Relaxed structures from a DFT study of these cases:
- an O vacancy with added H near the interface of Al2O3 on As-terminated In0.5Ga0.5As(001)
- an O vacancy near the interface of Al2O3 on As-terminated In0.5Ga0.5As(001)

They can include metastable forms and reference structures, such as a clean host or a free molecule. Learned potentials proposed many of the starting structures, and made any amorphous part.

A periodic cell (Al58As56Ga24H5In24O80, charge +1), relaxed in r2SCAN:
247
Lattice="11.849 0 0 0 11.7451 0 -0.5169 -0.4714 31.2563" pbc="T T T"
As 0.926 0.705 0.222
As 8.041 2.122 0.171
As 4.223 4.702 0.178
As 8.129 7.793 0.241
As 10.65 4.791 0.332
As 0.68 6.473 0.344
H 5.32 5.73 0.415
As 9.647 9.723 0.628
As 3.467 9.337 0.683
In 11.804 2.742 1.55
In 5.784 8.72 1.611
Ga 2.633 11.45 1.642
Ga 8.563 0.006 1.744
In 5.756 2.903 1.655
Ga 2.611 5.708 1.812
Ga 9.034 5.91 1.811
In 11.75 8.536 1.819
As 4.111 1.289 3.003
As 10.095 1.381 3.12
As 7.401 4.393 3.089
As 4.169 7.143 3.172
As 7.277 10.175 3.211
As 1.429 4.114 3.257
As 1.37 10.087 3.308
As 10.145 7.272 3.468
Ga 8.683 2.813 4.579
In 5.643 11.636 4.639
Ga 2.835 2.709 4.657
In 11.709 5.617 4.745
In 5.703 5.666 4.675
Ga 2.795 8.597 4.671
In 11.567 11.575 4.674
Ga 8.655 8.713 4.757
As 1.407 1.265 6.115
As 7.308 1.334 6.078
As 7.271 7.188 6.147
As 4.112 10.113 6.138
As 4.153 4.167 6.168
As 10.017 4.208 6.154
As 1.434 7.144 6.165
As 10.019 10.141 6.215
In 11.65 2.736 7.595
Ga 2.766 5.658 7.602
Ga 8.65 5.713 7.598
In 11.645 8.608 7.62
In 5.694 8.653 7.64
Ga 2.736 11.545 7.615
Ga 8.637 11.619 7.604
In 5.739 2.724 7.651
As 4.113 1.254 9.105
As 10.023 1.296 9.073
As 1.377 4.224 9.078
As 7.301 4.248 9.101
As 4.099 7.133 9.075
As 10.013 7.159 9.094
As 1.383 10.081 9.103
As 7.297 10.14 9.093
Ga 2.738 2.746 10.529
Ga 8.676 2.771 10.533
In 11.611 11.56 10.538
In 5.659 5.677 10.576
In 11.585 5.651 10.557
Ga 2.728 8.565 10.552
Ga 8.652 8.66 10.553
In 5.706 11.553 10.617
As 1.338 1.325 11.993
As 7.306 1.358 12.043
As 1.321 7.114 12.032
As 7.256 7.176 12.004
As 4.125 9.997 12.02
As 10.033 10.118 12.044
As 4.075 4.181 12.066
As 10.033 4.153 12.069
Ga 2.72 11.531 13.319
Ga 8.603 5.665 13.397
Ga 8.707 -0.079 13.478
Ga 2.624 5.595 13.5
In 11.609 8.614 13.516
In -0.205 2.725 13.611
In 5.713 2.776 13.585
In 5.697 8.566 13.604
As 4.042 1.178 14.841
As 9.912 7.095 14.87
As 1.367 10.204 14.865
As 7.37 10.2 14.892
As 3.954 7.034 14.96
As 7.259 4.367 15.058
As 10.083 1.269 15.154
As 1.352 4.153 15.185
Ga 8.709 8.696 16.337
Ga 2.795 8.785 16.284
In 5.554 11.435 16.343
Ga 8.65 2.872 16.43
In 11.467 5.717 16.45
Ga 2.683 2.384 16.507
In 5.473 5.642 16.604
In -0.177 11.428 16.666
As 0.699 7.886 17.517
As 6.498 7.935 17.529
H 8.336 0.263 17.698
As 7.239 1.309 17.708
As 4.447 3.434 17.852
As 4.583 9.546 17.883
As 1.971 0.489 17.993
As 10.581 9.357 17.968
As 9.844 4.563 18.214
H 1.032 7.573 18.966
Al 2.82 4.065 19.4
O 9.587 -0.216 19.669
O 6.756 5.934 19.819
O 1.23 4.73 19.91
Al 6.865 7.919 19.92
O -0.092 2.217 20.02
Al 11.426 3.99 19.971
Al 8.49 5.734 19.965
Al 7.427 1.761 20.09
Al 1.471 1.294 20.22
O 6.915 9.69 20.199
O 4.552 0.437 20.274
Al 10.308 1.193 20.256
O 3.659 5.394 20.294
O 8.711 7.561 20.298
O 9.029 2.426 20.475
Al 8.338 10.714 20.522
Al 4.507 2.08 20.611
O 2.742 2.63 20.674
O 6.153 2.825 20.723
Al 5.29 5.869 20.722
Al 5.63 10.908 20.658
O 7.157 0.224 20.98
Al 2.114 5.963 21.09
O 5.373 7.606 21.076
O 2.569 7.652 21.457
Al 9.912 8.254 21.451
O 1.002 0.33 21.723
O 10.715 4.21 21.826
O 0.442 6.313 21.837
O -0.246 8.957 21.758
O 9.163 9.832 21.832
O 10.424 1.103 22.047
Al 4.1 8.412 22.042
O 4.714 10.131 22.043
Al 9.527 2.655 22.265
O 5.689 5.018 22.278
Al 9.282 5.423 22.352
Al 0.641 10.465 22.378
O 4.435 2.572 22.507
Al 6.224 3.237 22.469
Al 1.043 7.886 22.487
O 2.37 4.975 22.584
Al 2.782 3.278 22.671
O 7.865 2.42 22.782
O 1.022 2.981 22.754
Al 0.478 4.762 22.795
O 9.634 7.109 22.84
Al -0.024 1.597 23.022
H 5.044 5.207 22.982
O 1.919 9.508 23.068
Al 9.647 10.335 23.422
Al 4.81 10.996 23.637
O 4.082 7.776 23.739
O 5.965 0.732 23.829
O 11.308 10.78 23.76
O 10.386 2.647 23.916
O 8.51 -0.271 24.105
Al 7.611 1.245 24.077
O 8.805 4.921 24.093
O 3.604 0.544 24.216
O 1.1 7.519 24.239
O 6.152 3.349 24.263
Al 4.711 1.979 24.432
O -0.181 5.088 24.441
O 6.097 9.889 24.369
O 0.742 1.165 24.547
Al 8.886 7.232 24.524
O 8.941 9.055 24.472
O 3.106 3.225 24.617
O 7.086 6.736 24.607
Al 2.548 8.666 24.63
Al 10.231 4.117 24.922
Al 6.798 4.917 24.93
Al 5.336 7.191 24.851
O 3.788 9.987 24.905
Al 7.68 10.144 24.979
O 4.972 5.472 25.13
Al 0.061 -0.248 25.287
Al 1.727 2.301 25.462
Al 0.662 6.313 25.477
Al 3.11 -0.299 25.761
O 8.006 1.675 25.776
Al 3.527 4.643 25.772
O 9.903 6.926 25.887
O 1.443 10.667 25.913
O 2.314 5.845 25.986
Al 5.316 9.811 26.04
O 5.042 2.059 26.231
O 10.643 0.302 26.401
O 0.873 3.38 26.44
O 5.265 8.077 26.369
O 2.292 8.395 26.383
O 2.6 1.215 26.514
O 9.875 3.529 26.527
Al 9.607 1.766 26.623
Al 6.67 2.506 26.635
O 6.943 4.283 26.585
O 7.121 10.111 26.604
O 4.515 11.104 26.931
O 0.31 6.761 27.23
O 11.201 9.359 27.243
O 3.562 3.862 27.403
Al 10.393 7.743 27.374
Al 1.206 9.544 27.389
Al 3.67 2.067 27.63
Al 2.228 6.97 27.556
Al 10.812 10.992 27.923
Al 1.16 3.597 28.136
Al 5.247 7.649 28.109
Al 6.829 4.937 28.232
O 8.665 8.426 28.17
Al 7.854 9.992 28.208
O 7.038 2.108 28.296
O 3.913 6.522 28.256
O 9.51 1.945 28.41
Al 9.758 3.747 28.415
O 6.681 6.675 28.415
O 0.648 11.167 28.371
O 9.172 11.162 28.525
O -0.429 4.18 28.721
O 1.813 5.259 28.709
O 1.88 8.488 28.721
Al 4.894 11.228 28.695
O 2.032 2.165 28.793
O 8.491 4.947 28.763
O 4.654 1.35 28.923
O 10.318 6.799 28.909
O 4.799 9.185 28.854
Al 3.698 4.874 28.961
O 6.715 11.158 28.974
Al 8.094 0.837 29.127
O 5.519 4.138 29.099
Al 0.02 5.895 29.075
Al 8.491 6.866 29.152
O 3.134 11.089 29.288
Al 1.695 0.476 29.436
Al 5.867 2.426 29.644
Al 3.15 9.324 29.663
H 9.522 9.506 30.449

A periodic cell (Al58As56Ga24H5In24O80, charge +1), relaxed in r2SCAN:
247
Lattice="11.849 0 0 0 11.7451 0 -0.5169 -0.4714 31.2563" pbc="T T T"
As 0.886 0.688 0.228
As 8.01 2.122 0.159
As 4.179 4.72 0.206
As 8.125 7.79 0.255
As 10.646 4.837 0.432
H 5.282 5.75 0.397
As 0.684 6.499 0.556
As 9.629 9.734 0.63
As 3.429 9.321 0.662
In 11.806 2.739 1.564
In 5.768 8.743 1.582
Ga 2.627 11.452 1.622
Ga 8.55 0.026 1.741
In 5.756 2.91 1.657
Ga 2.649 5.703 1.921
Ga 9.002 5.945 1.87
In 11.699 8.618 1.912
As 4.11 1.294 2.993
As 10.089 1.392 3.124
As 7.39 4.405 3.105
As 4.195 7.181 3.203
As 7.269 10.184 3.199
As 1.431 4.094 3.294
As 1.394 10.129 3.339
As 10.129 7.29 3.521
Ga 8.689 2.828 4.588
In 5.654 11.656 4.635
Ga 2.855 2.703 4.676
In 5.719 5.692 4.701
Ga 2.811 8.624 4.697
In 11.577 11.612 4.692
In 11.723 5.629 4.764
Ga 8.645 8.745 4.78
As 1.427 1.279 6.134
As 7.32 1.349 6.079
As 4.136 10.14 6.148
As 4.17 4.179 6.169
As 10.029 4.221 6.16
As 1.452 7.162 6.171
As 7.285 7.21 6.167
As 10.032 10.166 6.218
Ga 8.66 -0.101 7.608
In 11.677 2.762 7.601
Ga 2.791 5.675 7.603
Ga 8.675 5.734 7.605
In 11.664 8.633 7.621
Ga 2.762 11.565 7.629
In 5.763 2.748 7.654
In 5.716 8.681 7.653
As 4.143 1.278 9.107
As 10.057 1.314 9.067
As 1.41 4.244 9.076
As 7.331 4.267 9.098
As 4.127 7.15 9.069
As 10.042 7.179 9.091
As 1.409 10.1 9.101
As 7.33 10.163 9.094
In 11.647 -0.159 10.537
Ga 2.775 2.774 10.533
Ga 8.718 2.793 10.522
In 11.622 5.675 10.548
Ga 2.763 8.587 10.541
In 5.696 5.705 10.571
Ga 8.688 8.682 10.553
In 5.746 11.583 10.614
As 1.378 1.346 11.987
As 7.364 1.374 12.026
As 1.363 7.136 12.009
As 7.299 7.195 11.998
As 4.168 10.017 11.996
As 10.076 10.137 12.036
As 4.121 4.211 12.059
As 10.073 4.175 12.051
Ga 2.774 -0.195 13.303
Ga 8.651 5.681 13.389
Ga 8.756 -0.062 13.475
Ga 2.672 5.638 13.484
In -0.191 8.63 13.496
In -0.169 2.751 13.596
In 5.785 2.807 13.554
In 5.744 8.601 13.585
As 4.123 1.205 14.784
As 1.423 10.207 14.836
As 4.001 7.09 14.942
As 9.957 7.123 14.853
As 7.417 10.216 14.886
As 7.315 4.391 15.044
As 10.132 1.285 15.142
As 1.397 4.196 15.136
Ga 8.77 8.725 16.33
Ga 2.849 8.823 16.301
In 5.605 11.471 16.328
Ga 2.778 2.46 16.425
Ga 8.693 2.879 16.42
In 11.539 5.768 16.415
In 5.509 5.681 16.563
In -0.088 11.464 16.633
As 0.751 7.924 17.518
As 6.575 7.929 17.534
H 8.393 0.27 17.73
As 7.283 1.312 17.704
As 2.123 0.513 17.818
As 4.549 3.496 17.75
As 4.681 9.574 17.902
As 10.633 9.399 17.956
As 9.984 4.508 18.169
H 1.064 7.586 18.964
Al 3.014 3.989 19.433
O 9.679 -0.288 19.81
O -0.015 2.101 19.828
O 1.422 4.718 19.832
O 6.897 5.848 19.818
Al -0.21 3.885 19.856
Al 8.651 5.614 19.912
Al 6.937 7.807 19.917
Al 1.531 1.165 20.053
Al 7.404 1.711 20.096
O 6.986 9.576 20.222
Al 10.392 1.163 20.314
O 4.523 0.329 20.373
O 9.028 2.374 20.381
O 8.822 7.399 20.364
O 3.867 5.199 20.517
Al 8.367 10.653 20.55
O 2.765 2.526 20.586
Al 5.644 10.791 20.607
Al 4.459 1.944 20.796
O 6.084 2.713 20.772
O 7.153 0.145 20.935
Al 5.517 5.703 20.888
Al 2.211 5.908 21.065
O 5.514 7.467 21.154
O 1.015 0.084 21.347
O 2.663 7.607 21.376
Al 9.986 8.209 21.422
O 10.992 4.03 21.547
O 0.449 6.349 21.722
O -0.236 8.902 21.711
O 9.141 9.714 21.875
Al 4.191 8.318 22.024
O 4.776 10.031 22.038
O 10.472 1.284 22.093
Al 9.522 2.923 22.065
Al 0.621 10.452 22.279
O 6.351 4.995 22.362
Al 1.13 7.891 22.372
Al 6.209 3.189 22.521
Al 8.17 5.318 22.497
O 4.383 2.651 22.558
O 2.289 5.02 22.617
O 7.886 2.472 22.734
Al 0.388 4.786 22.664
Al 2.771 3.373 22.841
O 1.053 3.011 22.95
O 9.536 7.073 22.982
O 1.913 9.51 22.993
Al -0.263 1.932 23.247
H 10.34 6.569 23.239
Al 9.612 10.305 23.435
Al 4.795 10.992 23.594
O 5.949 0.768 23.749
O 4.032 7.762 23.732
O 11.282 10.725 23.706
O 10.249 2.946 23.872
Al 7.609 1.292 24.02
O 8.502 -0.24 24.07
O 1.138 7.51 24.121
O 3.586 0.55 24.201
O 8.45 4.927 24.249
O 6.104 3.255 24.34
O -0.372 5.266 24.296
O 6.082 9.974 24.4
Al 4.692 1.965 24.478
O 0.565 1.203 24.597
O 6.935 6.816 24.573
Al 2.517 8.691 24.573
O 8.885 9.097 24.563
O 3.094 3.227 24.694
Al 8.651 7.331 24.71
Al 5.201 7.153 24.881
O 3.758 9.996 24.867
Al 10.04 4.339 24.958
Al 6.66 4.885 24.97
Al 7.647 10.249 25.03
Al -0.022 -0.291 25.241
O 4.921 5.445 25.246
Al 0.711 6.31 25.328
Al 1.65 2.309 25.456
Al 3.064 -0.306 25.737
O 7.961 1.668 25.754
Al 3.488 4.612 25.853
O 1.388 10.665 25.858
O 2.286 5.824 25.964
O 9.633 6.79 25.991
Al 5.269 9.808 26.033
O 4.966 2.037 26.285
O 2.269 8.402 26.337
O 10.542 0.268 26.357
O 0.814 3.433 26.406
O 5.192 8.079 26.376
O 2.525 1.206 26.49
O 9.824 3.553 26.517
Al 9.554 1.771 26.602
Al 6.612 2.489 26.627
O 6.871 4.263 26.631
O 7.079 10.089 26.642
O 0.236 6.845 26.948
O 4.453 11.093 26.927
O 11.12 9.329 27.175
Al 10.455 7.629 27.341
Al 1.134 9.522 27.32
O 3.438 3.84 27.482
Al 2.084 6.958 27.523
Al 3.576 2.03 27.66
Al 10.722 10.946 27.874
Al 1.091 3.609 28.111
Al 5.157 7.627 28.11
O 3.807 6.506 28.25
O 8.636 8.395 28.241
O 6.96 2.06 28.287
Al 6.765 4.933 28.267
Al 7.798 9.945 28.254
O 0.552 11.144 28.327
O 9.434 1.938 28.378
Al 9.694 3.735 28.379
O 6.601 6.667 28.439
O 9.105 11.141 28.528
O 1.651 5.31 28.723
O 1.765 8.469 28.675
Al 4.817 11.189 28.701
O 1.927 2.139 28.767
O 11.351 4.083 28.8
O 8.445 4.94 28.785
O 10.37 6.737 28.916
O 4.705 9.166 28.852
O 4.569 1.318 28.954
Al 3.624 4.884 29.003
O 6.643 11.12 29.001
Al 8.025 0.808 29.112
O 5.454 4.117 29.122
Al 8.489 6.844 29.164
O 3.032 11.062 29.251
Al 1.592 0.445 29.403
Al -0.082 5.723 29.433
Al 5.801 2.396 29.638
Al 3.04 9.297 29.626
H 9.559 9.477 30.46

A periodic cell (Al58As56Ga24H5In24O80, charge +1), relaxed in r2SCAN:
247
Lattice="11.849 0 0 0 11.7451 0 -0.5169 -0.4714 31.2563" pbc="T T T"
As 0.867 0.69 0.227
As 7.972 2.111 0.177
As 4.16 4.711 0.232
As 8.118 7.789 0.249
As 10.646 4.844 0.423
H 5.263 5.742 0.418
As 0.678 6.509 0.552
As 9.622 9.729 0.634
As 3.413 9.324 0.66
In 11.795 2.744 1.556
In 5.757 8.745 1.569
Ga 2.616 11.459 1.612
Ga 8.532 0.032 1.728
In 5.743 2.912 1.661
Ga 2.634 5.708 1.927
Ga 8.993 5.944 1.862
In 11.69 8.62 1.915
As 4.103 1.293 2.99
As 10.079 1.394 3.112
As 7.383 4.407 3.101
As 4.188 7.188 3.197
As 7.263 10.182 3.188
As 1.42 4.093 3.292
As 1.39 10.135 3.333
As 10.122 7.285 3.516
Ga 8.687 2.833 4.576
In 5.654 11.659 4.623
Ga 2.853 2.706 4.666
In 5.719 5.703 4.69
Ga 2.81 8.633 4.687
In 11.574 11.622 4.677
In 11.72 5.632 4.759
Ga 8.643 8.749 4.766
As 1.429 1.283 6.122
As 7.322 1.351 6.067
As 4.138 10.145 6.138
As 4.173 4.185 6.154
As 10.029 4.221 6.15
As 1.453 7.168 6.159
As 7.287 7.215 6.157
As 10.034 10.17 6.201
Ga 8.667 -0.097 7.591
In 5.77 2.756 7.636
In 11.684 2.769 7.585
Ga 2.799 5.683 7.586
Ga 8.681 5.74 7.588
In 11.669 8.644 7.603
In 5.722 8.689 7.638
Ga 2.767 11.572 7.614
As 10.069 1.319 9.049
As 4.151 1.286 9.088
As 1.421 4.25 9.057
As 7.34 4.273 9.081
As 4.136 7.157 9.052
As 10.051 7.185 9.07
As 1.418 10.107 9.085
As 7.34 10.167 9.076
In 11.665 -0.145 10.52
Ga 2.79 2.784 10.512
Ga 8.733 2.8 10.497
In 11.639 5.688 10.521
Ga 2.776 8.597 10.521
Ga 8.699 8.685 10.53
In 5.758 -0.153 10.587
In 5.71 5.714 10.55
As 1.403 1.356 11.972
As 7.378 1.383 11.997
As 4.139 4.219 12.039
As 10.095 4.184 12.021
As 1.381 7.143 11.987
As 7.313 7.2 11.982
As 4.186 10.026 11.972
As 10.092 10.141 12.006
Ga 2.806 -0.181 13.283
Ga 8.768 -0.062 13.432
Ga 8.675 5.682 13.358
In 5.805 2.813 13.528
Ga 2.697 5.652 13.46
In -0.169 8.644 13.466
In -0.139 2.776 13.568
In 5.755 8.611 13.564
As 4.16 1.213 14.775
As 9.97 7.14 14.814
As 1.452 10.216 14.802
As 4.017 7.101 14.928
As 7.426 10.232 14.855
As 7.34 4.396 15.02
As 10.156 1.287 15.081
As 1.431 4.215 15.117
Ga 2.874 8.846 16.285
Ga 8.792 8.753 16.284
In 5.643 11.484 16.334
Ga 2.83 2.491 16.409
Ga 8.693 2.833 16.352
In -0.263 5.824 16.361
In 5.539 5.696 16.54
In -0.074 11.48 16.574
As 6.608 7.932 17.517
As 0.749 7.986 17.498
As 7.355 1.29 17.73
As 4.651 3.481 17.716
H 8.472 0.252 17.756
As 2.136 0.534 17.76
As 10.624 9.459 17.9
As 4.712 9.573 17.89
As 10.037 4.511 18.102
H 1.032 7.63 18.945
Al 3.141 3.968 19.415
Al -0.036 3.925 19.615
O 1.558 4.769 19.666
O 0.048 2.139 19.839
Al 8.734 5.617 19.845
O 6.981 5.809 19.803
Al 7 7.799 19.898
O 9.753 -0.286 19.977
Al 1.566 1.117 20.008
Al 7.455 1.705 20.132
O 7.02 9.572 20.204
O 8.871 7.392 20.296
O 4.538 0.314 20.388
Al 10.489 1.169 20.433
O 9.083 2.372 20.44
O 2.79 2.501 20.552
O 3.941 5.17 20.556
Al 8.398 10.637 20.612
Al 5.673 10.781 20.611
Al 4.492 1.927 20.833
O 6.121 2.708 20.788
O 7.169 0.133 20.944
Al 5.612 5.674 20.889
Al 2.263 5.905 20.995
O 5.582 7.442 21.132
O 0.882 0.009 21.207
O 2.723 7.598 21.372
O 11.468 3.978 21.512
H 0.123 3.149 21.612
O 0.486 6.442 21.561
Al 9.85 8.105 21.602
O -0.356 8.877 21.817
Al 4.27 8.284 22.018
O 9.062 9.675 21.965
O 4.805 10.009 22.038
Al 9.399 2.943 22.149
O 10.542 1.438 22.195
O 6.469 5.007 22.348
Al 1.142 7.949 22.301
Al 0.51 10.463 22.283
O 4.405 2.663 22.546
Al 6.246 3.212 22.549
O 2.166 4.904 22.516
Al 8.307 5.423 22.548
Al 0.387 5.14 22.728
O 7.846 2.349 22.779
Al 2.789 3.33 22.9
O 9.186 6.999 22.908
O 1.843 9.539 22.972
O 1.226 2.658 23.313
Al 11.455 2.043 23.523
Al 9.589 10.236 23.516
Al 4.774 10.977 23.602
O 4.057 7.767 23.729
O 11.236 10.785 23.741
O 5.903 0.725 23.802
O 10.205 3.235 23.819
O 1.24 7.405 24.014
O 8.451 -0.327 24.132
Al 7.559 1.199 24.076
O 3.541 0.566 24.154
O 8.387 4.96 24.309
O 6.092 3.263 24.354
O -0.284 5.302 24.356
O 6.045 9.928 24.434
Al 4.678 1.974 24.5
Al 2.518 8.678 24.524
O 3.202 3.29 24.704
O 6.902 6.841 24.713
Al 8.652 7.217 24.652
O 8.924 9.015 24.669
Al 5.18 7.157 24.937
O 3.706 10.014 24.85
O 0.131 1.35 25.003
Al 6.645 4.9 25.005
Al 10.007 4.578 25.084
Al 7.621 10.13 25.083
Al 1.591 2.393 25.309
O 4.918 5.448 25.283
Al 0.808 6.329 25.349
Al -0.158 -0.301 25.352
Al 2.996 -0.269 25.698
O 7.945 1.652 25.774
Al 3.501 4.61 25.907
O 9.679 6.576 25.929
O 1.324 10.717 25.866
O 2.385 5.904 26.002
Al 5.203 9.816 26.056
O 4.96 2.01 26.3
O 0.957 3.606 26.339
O 2.166 8.418 26.276
O 10.332 0.096 26.445
O 2.482 1.285 26.374
O 5.083 8.095 26.419
O 9.844 3.517 26.521
Al 9.533 1.729 26.629
Al 6.599 2.479 26.645
O 6.85 4.247 26.663
O 7.011 10.059 26.688
O 4.369 11.109 26.922
O 0.25 6.804 26.95
O 11.088 9.257 27.181
Al 10.463 7.537 27.298
Al 1.093 9.529 27.301
O 3.459 3.842 27.531
Al 2.097 6.978 27.543
Al 3.529 2.021 27.616
Al 10.632 10.839 27.944
Al 1.102 3.626 28.063
Al 5.14 7.634 28.146
O 8.602 8.365 28.212
O 6.931 2.045 28.31
Al 6.747 4.921 28.292
O 3.792 6.523 28.322
Al 7.736 9.914 28.296
O 0.475 11.105 28.337
O 9.402 1.912 28.4
Al 9.684 3.708 28.381
O 6.581 6.658 28.454
O 1.768 8.484 28.647
O 1.871 2.109 28.702
O 1.646 5.306 28.743
O 9.05 11.076 28.663
Al 4.765 11.208 28.695
O 11.353 4.059 28.772
O 8.437 4.925 28.788
O 4.514 1.327 28.942
O 10.358 6.704 28.895
O 4.685 9.186 28.869
Al 3.613 4.885 29.041
O 6.586 11.125 29.014
Al 7.982 0.784 29.142
O 5.449 4.121 29.175
Al 8.479 6.828 29.158
O 2.978 11.067 29.242
Al 1.531 0.437 29.377
Al -0.091 5.69 29.432
Al 5.756 2.385 29.637
Al 3.016 9.309 29.626
H 9.572 9.445 30.469

A periodic cell (Al58As56Ga24H5In24O80, charge +1), relaxed in r2SCAN:
247
Lattice="11.849 0 0 0 11.7451 0 -0.5169 -0.4714 31.2563" pbc="T T T"
As 0.885 0.688 0.206
As 7.986 2.108 0.16
As 4.164 4.709 0.213
As 8.133 7.789 0.227
As 10.656 4.827 0.407
H 5.268 5.738 0.405
As 0.685 6.498 0.547
As 3.424 9.317 0.641
As 9.639 9.723 0.625
In 11.808 2.73 1.551
In 5.761 8.741 1.568
Ga 2.626 11.449 1.6
Ga 8.545 0.026 1.719
In 5.748 2.907 1.654
Ga 9.001 5.931 1.844
Ga 2.643 5.697 1.92
In 11.696 8.609 1.919
As 4.111 1.283 2.984
As 10.091 1.384 3.109
As 7.392 4.399 3.093
As 4.195 7.178 3.193
As 7.277 10.174 3.18
As 1.429 4.083 3.287
As 1.4 10.128 3.326
As 10.126 7.266 3.508
Ga 8.695 2.822 4.576
In 5.663 11.648 4.621
Ga 2.86 2.694 4.667
In 5.726 5.692 4.69
Ga 2.817 8.624 4.687
In 11.583 11.61 4.68
In 11.728 5.619 4.76
Ga 8.651 8.734 4.765
As 1.437 1.271 6.126
As 7.331 1.339 6.067
As 4.148 10.133 6.138
As 4.18 4.173 6.156
As 10.036 4.209 6.153
As 1.46 7.157 6.159
As 7.294 7.204 6.159
As 10.042 10.155 6.202
Ga 8.675 -0.111 7.597
In 5.777 2.742 7.642
In 11.69 2.756 7.593
Ga 2.803 5.67 7.593
Ga 8.687 5.727 7.596
In 11.675 8.63 7.613
In 5.728 8.676 7.646
Ga 2.776 11.559 7.62
As 4.16 1.27 9.096
As 10.075 1.304 9.057
As 1.425 4.238 9.067
As 7.346 4.259 9.089
As 4.141 7.143 9.06
As 10.057 7.171 9.081
As 1.426 10.093 9.092
As 7.346 10.153 9.085
Ga 2.796 2.768 10.522
Ga 8.74 2.786 10.511
In 11.64 5.672 10.541
Ga 2.782 8.582 10.536
Ga 8.704 8.672 10.546
In 11.671 11.584 10.533
In 5.714 5.699 10.562
In 5.765 11.576 10.604
As 1.408 1.343 11.984
As 7.385 1.371 12.011
As 4.143 4.201 12.05
As 10.096 4.167 12.043
As 1.388 7.125 12.003
As 7.317 7.182 11.996
As 4.191 10.01 11.991
As 10.097 10.129 12.022
Ga 2.81 -0.193 13.302
Ga 8.671 5.665 13.388
Ga 8.78 -0.065 13.456
In 5.811 2.801 13.546
Ga 2.698 5.625 13.48
In -0.166 8.626 13.482
In -0.134 2.756 13.592
In 5.758 8.586 13.584
As 4.167 1.204 14.796
As 9.984 7.113 14.834
As 1.452 10.204 14.815
As 4.024 7.063 14.95
As 7.434 10.216 14.86
As 10.161 1.283 15.116
As 1.434 4.192 15.148
As 7.341 4.365 15.055
Ga 8.805 8.739 16.287
Ga 2.87 8.819 16.283
In 5.657 11.471 16.343
Ga 2.819 2.449 16.442
Ga 8.73 2.849 16.426
In 11.57 5.779 16.41
In 5.548 5.663 16.581
In -0.065 11.467 16.603
As 6.605 7.933 17.501
As 0.752 7.957 17.504
As 7.377 1.258 17.744
H 8.494 0.223 17.761
As 2.156 0.494 17.798
As 4.598 3.456 17.809
As 10.63 9.434 17.915
As 4.696 9.564 17.881
As 10.021 4.483 18.143
H 1.053 7.625 18.953
Al 3.029 3.974 19.453
O 1.449 4.745 19.741
O 0.02 2.104 19.835
Al -0.151 3.869 19.82
Al 8.662 5.612 19.827
O 6.906 5.838 19.779
Al 6.957 7.822 19.882
Al 1.527 1.139 20.015
O 9.769 11.402 20.041
Al 7.52 1.687 20.137
O 7.003 9.594 20.196
O 4.568 0.353 20.348
O 8.818 7.386 20.339
O 9.143 2.322 20.437
Al 10.576 1.069 20.539
O 2.747 2.501 20.627
O 3.86 5.179 20.579
Al 8.389 10.622 20.648
Al 5.682 10.817 20.612
Al 4.524 1.984 20.736
O 6.191 2.708 20.776
Al 5.53 5.711 20.861
O 7.191 0.142 21.001
Al 2.176 5.893 21.04
O 5.53 7.478 21.107
O 0.729 0.016 21.154
O 2.687 7.585 21.396
O 11.162 4.009 21.547
O 0.431 6.471 21.595
Al 9.824 8.091 21.628
O 11.451 8.89 21.867
Al 9.564 3.066 22.036
Al 4.23 8.321 22.002
O 9.013 9.642 22.011
O 4.804 10.042 22.028
O 10.481 1.407 22.289
O 6.396 5.056 22.326
Al 1.12 7.967 22.315
Al 0.491 10.478 22.28
Al 8.205 5.495 22.443
O 4.425 2.691 22.483
Al 6.233 3.244 22.509
O 2.016 4.813 22.499
Al 0.218 5.07 22.638
O 7.94 2.548 22.827
Al 2.75 3.256 22.787
O 1.862 9.585 22.924
O 9.131 6.985 22.967
O 1.302 2.454 23.367
Al 11.456 2.103 23.511
Al 9.62 10.279 23.503
Al 4.82 11.025 23.576
O 5.959 0.796 23.734
O 4.078 7.797 23.719
O 11.261 10.82 23.748
O 10.25 3.342 23.842
Al 7.62 1.256 24.001
H 8.324 3.776 24.004
O 1.254 7.504 24.031
O 8.49 -0.272 24.1
O 3.601 0.579 24.134
O 6.062 3.31 24.319
O 8.303 4.732 24.276
O -0.259 5.374 24.331
O 6.089 9.997 24.427
Al 4.687 2.02 24.461
Al 2.528 8.737 24.516
O 3.223 3.305 24.647
O 6.937 6.766 24.709
Al 8.64 7.339 24.675
O 8.946 9.087 24.707
O 3.741 10.038 24.828
Al 5.186 7.169 24.921
Al 6.544 4.897 25.044
O -0.021 1.467 25.101
Al 10.115 4.669 25.147
Al 7.654 10.239 25.093
Al 1.59 2.403 25.261
O 4.878 5.481 25.307
Al 0.849 6.372 25.299
Al -0.158 -0.235 25.351
Al 3.023 -0.249 25.668
O 7.993 1.713 25.717
O 1.332 10.754 25.821
Al 3.441 4.605 25.873
O 9.645 6.515 25.869
O 2.405 5.96 25.985
Al 5.228 9.843 26.037
O 2.489 1.304 26.328
O 4.985 2.013 26.269
O 1.036 3.666 26.296
O 2.207 8.469 26.283
O 10.295 0.048 26.436
O 5.147 8.117 26.394
O 9.881 3.562 26.528
Al 9.607 1.75 26.573
Al 6.626 2.458 26.635
O 6.842 4.235 26.664
O 7.038 10.097 26.686
O 0.242 6.824 26.888
O 4.385 11.126 26.906
O 11.103 9.249 27.182
Al 10.471 7.538 27.286
Al 1.107 9.556 27.284
O 3.468 3.852 27.512
Al 2.103 7.002 27.529
Al 3.546 2.028 27.58
Al 10.637 10.83 27.935
Al 1.136 3.644 28.029
Al 5.156 7.64 28.124
O 8.626 8.341 28.156
O 6.953 2.026 28.296
Al 6.757 4.915 28.292
O 3.805 6.538 28.308
Al 7.756 9.905 28.293
O 0.486 11.123 28.3
O 9.431 1.903 28.354
Al 9.708 3.699 28.387
O 6.593 6.654 28.436
O 1.759 8.492 28.639
O 1.885 2.113 28.662
O 1.652 5.333 28.713
O 9.07 11.055 28.687
Al 4.777 11.207 28.681
O -0.464 4.048 28.758
O 8.448 4.916 28.778
O 4.69 9.191 28.843
O 4.525 1.329 28.914
O 10.375 6.684 28.867
Al 3.632 4.896 29.019
O 6.599 11.114 29.011
Al 8.011 0.776 29.129
Al 8.494 6.817 29.142
O 5.461 4.112 29.166
O 2.986 11.069 29.222
Al 1.544 0.448 29.353
Al -0.074 5.679 29.431
Al 5.77 2.373 29.622
Al 3.022 9.31 29.608
H 9.605 9.433 30.464
